Calculated properties

At the r2SCAN level, cubic PbTiO3 (Pmmm prior to relaxation) (remark: doubtful: it includes the strain energy of another functional's geometry) shows an energy relative to the P4mm phase of 27.65 meV/atom.